Computed values

| crystal | symmetry | theory | single-particle level of the hole polaron measured from the VBM [eV] | self-trapping energy of the hole polaron [eV] |
|---|---|---|---|---|
| NaErP₂S₆ | P1̄ | DFT-r2SCAN | 0.49 | 0.17 |
| Hf2TiO6 | P42/mnm | DFT-r2SCAN | 1.37 | 0.31 |
| Sr₂ZnS₃ | Pnma | DFT-r2SCAN | 0.55 | 0.05 |
| Sr₂Zr₇O₁₆ | R3̄ | DFT-r2SCAN | 1.77 | 0.61 |
| GaNbO4 | C2/m | DFT-r2SCAN | 1.80 | 0.573 |
| strontium monoaluminate | P2₁/c | DFT-r2SCAN | 3.13 | 1.301 |
| double perovskite Sr₂LuBiO₆ | - | DFT-r2SCAN | 1.00 | 0.268 |
| BaGa₂SiS₆ | P1 | DFT-r2SCAN | 1.15 | 0.43 |
| CaAlO(BO₃) | Ccc2 | DFT-r2SCAN | 2.65 | 1.171 |
| Ba₂Sb₂O₅ | P2₁/m | DFT-r2SCAN | 0.92 | 0.22 |
| anatase TiO2 | I41/amd | DFT-r2SCAN | 1.27 | 0.355 |
| sillenite-type bismuth silicon oxide | - | DFT-r2SCAN | 0.80 | 0.212 |